formula	space group	theory	result
tetragonal AuNiLaGe₂	#119	r2SCAN meta-GGA	magnitude of the Ni quadrupole coupling constant 3.35 MHz; highest pure quadrupole resonance frequency of nickel 1.68 MHz; EFG Vzz (Ge) 6.73 ×10²¹ V/m²; Ge quadrupolar asymmetry parameter ηQ 0.71; magnitude of the Ge quadrupole coupling constant 31.9 MHz; highest pure quadrupole resonance frequency of germanium 5.10 MHz
La2YPdPt2Sn3	Amm2	r2SCAN meta-GGA	shear modulus μ 45.2 GPa; elastic modulus (E) 118 GPa; Poisson's ratio σ 0.30; density 9.68 g/cc; K 99.6 GPa; universal anisotropy factor AU 0.15